DFT results

formula & space group & method & remark & result \\
\hline
Ac3SbN2 & Cmcm, #63 & HSE06 & - & computed Eg (direct) 1.58 eV; computed SOC-corrected band gap 1.39 eV; computed spin-orbit-corrected direct band-gap energy 1.44 eV \\
BaGa4O7 & P6_3/m, #176 & HSE06 & - & computed Eg (direct) 4.95 eV; computed SOC-corrected band gap 4.89 eV \\
CuCoPu2O8 & Cmmm, #65 & r2SCAN+U & - & computed Eg (direct) 0.71 eV; computed SOC-corrected band gap 0.57 eV \\
RbGdNiO3 & Cmcm & HSE06 & - & computed Eg (direct) 3.54 eV \\
NaPuAs2O7 & P1, #1 & HSE06 & - & computed Eg (direct) 3.51 eV \\
MnTiCl6 & P-31m, #162 & HSE06 & - & computed Eg (direct) 2.58 eV \\
Ag2HgSeBr2 & Cmc2_1, #36 & r2SCAN+rVV10 & - & computed Eg (direct) 1.71 eV; computed SOC-corrected band gap 1.33 eV \\
Ba5Mo2O10 & Cc, #9 & HSE06 & - & computed Eg (direct) 1.88 eV \\
Tl2GeO3 & Cmc2_1, #36 & r2SCAN+rVV10 & - & computed Eg (direct) 3.00 eV; computed SOC-corrected band gap 2.62 eV \\
SrEuMgWO6 & F-43m, #216 & HSE06 & - & computed Eg (direct) 1.69 eV \\
CdZnO2 & P-4m2 & HSE06 & - & computed Eg (direct) 1.45 eV; computed SOC-corrected band gap 1.43 eV \\
MoS2 & P6_3/mmc, #194 & GW (G0W0 from r2SCAN) & - & computed Eg (direct) 2.15 eV; QP renormalization factor Z_VBM 0.74; quasiparticle weight at the conduction band minimum 0.74; computed SOC-corrected band gap 1.74 eV; computed spin-orbit-corrected direct band-gap energy 2.07 eV \\
Rb3BiPu2Se6 & C2/m & HSE06 & - & computed Eg (direct) 2.67 eV \\
C14H20O3 & P-1 & HSE06 & - & computed Eg (direct) 5.80 eV; computed SOC-corrected band gap 5.76 eV \\
Cs2NaInI6 & Fm-3m & HSE06 & - & computed Eg (direct) 1.59 eV; computed SOC-corrected band gap 1.36 eV; computed spin-orbit-corrected direct band-gap energy 1.36 eV \\
C36H28CuN2O2 & P-1, #2 & HSE06 & - & computed Eg (direct) 2.84 eV \\
BaYCuTe2S & Cmcm, #63 & r2SCAN+rVV10 & - & computed Eg (direct) 1.22 eV; computed SOC-corrected band gap 0.65 eV \\
Fe2(HPO3)3 & P63/m & HSE06 & - & computed Eg (direct) 4.21 eV \\
Ac2WN4 & C2/m & HSE06 & - & computed Eg (direct) 2.87 eV; computed SOC-corrected band gap 2.63 eV; computed spin-orbit-corrected direct band-gap energy 2.84 eV \\
Nd3BiO4Cl4 & Pmm2, #25 & HSE06 & 4f levels left out & computed Eg (direct) 5.02 eV \\
Sr2BiOsO6 & C2/m, #12 & HSE06 & - & computed Eg (direct) 2.28 eV \\
TaVTe3 & C2/m, #12 & HSE06 & - & computed Eg (direct) 0.14 eV \\
CuGa2Te3I & Cm, #8 & HSE06 & - & computed Eg (direct) 1.37 eV; computed SOC-corrected band gap 1.14 eV; computed spin-orbit-corrected direct band-gap energy 1.25 eV \\
TmMo2O7F & P2/c, #13 & HSE06 & 4f levels left out & computed Eg (direct) 4.58 eV \\